Simulation summary

scandium-doped wurtzite AlN (41.7% of cation sites), (0001) monodomain film, in-plane biaxial strain 0%, a single quasi-random Al28Sc20N48 configuration by DFT-LDA (remark: not checked against measurements) → piezoelectric stress constant e31 -0.91 C/m², piezoelectric stress constant e15 -0.20 C/m², thin-film piezoelectric stress constant e31,f (clamped) -4.74 C/m²
wurtzite GaN with Sb on 25% of the cation sites, stress-free, one quasi-random Ga36Sb12N48 cell, single domain by HSE06 hybrid DFT (remark: not checked against measurements) → piezoelectric stress constant e31 0.27 C/m², piezoelectric stress constant e15 -0.41 C/m², thin-film piezoelectric stress constant e31,f (clamped) 0.35 C/m²
wurtzite Al0.75Sc0.25N with 12.5% Be on the cation sublattice compensated by V_N on 4.17% of N sites, zero external stress, random alloy modelled by one Al30Sc12Be6N46 SQS, no domain walls by DFT-LDA (remark: not checked against measurements) → piezoelectric stress constant e31 -0.66 C/m², piezoelectric stress constant e15 -0.18 C/m², thin-film piezoelectric stress constant e31,f (clamped) -2.44 C/m²
polar Pca2₁ ZrO2 containing Yb on 18.8% of cation sites together with compensating O-site vacancies on 4.69% of O sites, fully relaxed (zero stress), one Zr26Yb6O61 SQS realization, single ferroelectric domain, Voigt axes 1 ∥ long lattice vector and 3 ∥ P counted from fluorite by DFT-LDA (remark: not checked against measurements; the polar phase is strongly distorted) → piezoelectric stress constant e31 0.97 C/m², piezoelectric stress constant e32 -0.46 C/m², piezoelectric stress constant e15 0.31 C/m², piezoelectric stress constant e24 0.57 C/m²
polar Pca2₁ HfO2 containing La on 6.25% of cation sites together with compensating O-site vacancies on 1.56% of O sites, (001) film with ε_xx = ε_yy = -3% in the film plane, one quasirandom Hf30La2O63 supercell, monodomain, index 1 for the long axis, index 3 for the polarization direction relative to fluorite by r²SCAN+rVV10 (remark: not checked against measurements) → piezoelectric stress constant e31 -0.74 C/m², piezoelectric stress constant e32 -1.56 C/m², piezoelectric stress constant e15 0.03 C/m², piezoelectric stress constant e24 0.73 C/m²
Hf0.5Zr0.5O2 in the polar orthorhombic Pca2_1 phase, (101) film with ε_xx = ε_yy = +3% in the film plane, one quasirandom Hf16Zr16O64 supercell, monodomain, index 1 for the long axis, index 3 for the polarization direction relative to fluorite by DFT (PBEsol) (remark: not checked against measurements) → piezoelectric stress constant e31 -3.99 C/m², piezoelectric stress constant e32 -2.58 C/m², piezoelectric stress constant e15 -0.47 C/m², piezoelectric stress constant e24 0.80 C/m²
boron-doped wurtzite AlN (16.7% of cation sites), (0001) monodomain film, in-plane biaxial strain -1%, a single quasi-random Al40B8N48 configuration by DFT-LDA (remark: not checked against measurements) → piezoelectric stress constant e31 -0.64 C/m², piezoelectric stress constant e15 -0.34 C/m², thin-film piezoelectric stress constant e31,f (clamped) -0.98 C/m²
polar Pca2₁ Hf0.5Zr0.5O2 containing Ba on 6.25% of cation sites together with compensating O-site vacancies on 3.12% of O sites, (001) film with ε_xx = ε_yy = -2% in the film plane, one quasirandom Hf15Zr15Ba2O62 supercell, monodomain, index 1 for the long axis, index 3 for the polarization direction relative to fluorite by r²SCAN+rVV10 (remark: not checked against measurements) → piezoelectric stress constant e31 -0.88 C/m², piezoelectric stress constant e32 -2.02 C/m², piezoelectric stress constant e15 -0.09 C/m², piezoelectric stress constant e24 0.59 C/m²
polar Pca2₁ ZrO2 containing Y on 12.5% of cation sites together with compensating O-site vacancies on 3.12% of O sites, (111) film with ε_xx = ε_yy = +2% in the film plane, one quasirandom Zr28Y4O62 supercell, monodomain, index 1 for the long axis, index 3 for the polarization direction relative to fluorite by DFT (PBEsol) (remark: not checked against measurements; the polar phase is strongly distorted; a more distorted form of the stress-free polar phase is lower) → piezoelectric stress constant e31 -0.64 C/m², piezoelectric stress constant e32 -1.46 C/m², piezoelectric stress constant e15 0.03 C/m², piezoelectric stress constant e24 0.94 C/m²
polar orthorhombic (Pca2_1) ZrO2, Gd on 12.5% of cation sites, Ge on 6.25% of cation sites, compensating O vacancies on 3.12% of O sites, fully relaxed (zero stress), one Zr26Gd4Ge2O62 SQS realization, single ferroelectric domain, Voigt axes 1 ∥ long lattice vector and 3 ∥ P counted from fluorite by r2SCAN meta-GGA (remark: not checked against measurements; the polar phase is strongly distorted) → piezoelectric stress constant e31 0.97 C/m², piezoelectric stress constant e32 -0.62 C/m², piezoelectric stress constant e15 0.09 C/m², piezoelectric stress constant e24 0.83 C/m²
polar orthorhombic (Pca2_1) ZrO2, Gd on 6.25% of cation sites, Ge on 3.12% of cation sites, compensating O vacancies on 1.56% of O sites, fully relaxed (zero stress), one Zr29Gd2GeO63 SQS realization, single ferroelectric domain, Voigt axes 1 ∥ long lattice vector and 3 ∥ P counted from fluorite by r2SCAN meta-GGA (remark: not checked against measurements) → piezoelectric stress constant e31 -1.01 C/m², piezoelectric stress constant e32 -1.51 C/m², piezoelectric stress constant e15 0.04 C/m², piezoelectric stress constant e24 0.84 C/m²
Li-P co-doped wurtzite GaN with 8.33% Li and 8.33% P on the cation sites, zero external stress, random alloy modelled by one Ga40Li4P4N48 SQS, no domain walls by r2SCAN meta-GGA (remark: not checked against measurements) → piezoelectric stress constant e31 -0.39 C/m², piezoelectric stress constant e15 -0.23 C/m², thin-film piezoelectric stress constant e31,f (clamped) -0.49 C/m²
wurtzite AlN doped with Sc (50% of all cation sites), with the dopants restricted to alternating c-planes, no external stress, supercell composition Al24Sc24N48, one polar domain by DFT-LDA → piezoelectric stress constant e31 -0.65 C/m², piezoelectric stress constant e15 -0.30 C/m², thin-film piezoelectric stress constant e31,f (clamped) -2.70 C/m²
polar Pca2₁ ZrO2 containing Tm on 18.8% of cation sites together with compensating O-site vacancies on 4.69% of O sites, fully relaxed (zero stress), one Zr26Tm6O61 SQS realization, single ferroelectric domain, Voigt axes 1 ∥ long lattice vector and 3 ∥ P counted from fluorite by DFT-LDA (remark: not checked against measurements; the polar phase is strongly distorted) → piezoelectric stress constant e31 1.05 C/m², piezoelectric stress constant e32 -0.41 C/m², piezoelectric stress constant e15 0.33 C/m², piezoelectric stress constant e24 0.57 C/m²
polar orthorhombic (Pca21) Hf0.5Zr0.5O2 with Mg on 3.12% of the cation sites and compensating vacancies on 1.56% of the O sites, (001) film at -2% biaxial strain, one quasi-random Zr16Hf15MgO63 cell, single domain, axis 1 the long one and 3 along the polarization as counted from fluorite by DFT-LDA (remark: not checked against measurements) → piezoelectric stress constant e31 -0.21 C/m², piezoelectric stress constant e32 -1.61 C/m², piezoelectric stress constant e15 0.07 C/m², piezoelectric stress constant e24 0.93 C/m²
HfO2:Ce (Pca2₁, Ce on 37.5% of cation sites), fully relaxed (zero stress), one Hf20Ce12O64 SQS realization, single ferroelectric domain, Voigt axes 1 ∥ long lattice vector and 3 ∥ P counted from fluorite by HSE06 hybrid DFT (remark: not checked against measurements; the polar phase is strongly distorted) → piezoelectric stress constant e31 0.24 C/m², piezoelectric stress constant e32 0.04 C/m², piezoelectric stress constant e15 -0.13 C/m², piezoelectric stress constant e24 0.58 C/m²